Calculated properties

Crystal; Space group; Case; Theory; Result
Mg2Cd2S3Te; P3m1; Se substituting for Te, 1 in 4; hybrid DFT (HSE06); "calculated widest band gap in the vicinity of the Fermi level 1.300 eV; calculated electronic gap between occupied and empty levels 1.300 eV"
Bi₂SO₆; C2/c, #15; H_O defect (site 1 of 3), 8.33% H doping; DFT (LDA); "calculated widest band gap in the vicinity of the Fermi level 2.392 eV; calculated electronic gap between occupied and empty levels 0.000 eV"
Ga2SSe2; Imm2; Te substituting for Se, 1 in 18; hybrid DFT (HSE06); "calculated widest band gap in the vicinity of the Fermi level 2.449 eV; calculated electronic gap between occupied and empty levels 2.449 eV"
Ag2ZnSnS4; I-42m; Be substituting for Ag, 1 in 8; r2SCAN+D3(BJ); "calculated widest band gap in the vicinity of the Fermi level 0.564 eV; calculated electronic gap between occupied and empty levels 0.000 eV"
rubidium manganese bromide Rb₂MnBr₄; I4/mmm, #139; Cl_Br defect (next to 1 Mn), 1-in-16 replacement; HSEsol; "calculated widest band gap in the vicinity of the Fermi level 4.470 eV; calculated electronic gap between occupied and empty levels 4.470 eV; total spin moment per cell 0.000 μB; largest atomic spin magnetic moment 4.508 μB"
SiAs2; -; neutral Si vacancy (site 1 of 2) in a sheet, 48-atom cell; DFT (PBEsol); "calculated widest band gap in the vicinity of the Fermi level 0.584 eV; calculated electronic gap between occupied and empty levels 0.236 eV"
InGa₂P₂Sb; Imm2, #44; Si_P defect (next to 4 Ga), 1-in-10 replacement; hybrid DFT (HSE06); "calculated widest band gap in the vicinity of the Fermi level 0.595 eV; calculated electronic gap between occupied and empty levels 0.000 eV"
AlAsO₄ (aluminum arsenate); Cmmm, #65; N_O defect (next to 2 Al and 1 As), 1-in-32 replacement; DFT (r2SCAN); "calculated widest band gap in the vicinity of the Fermi level 1.844 eV; calculated electronic gap between occupied and empty levels 1.844 eV"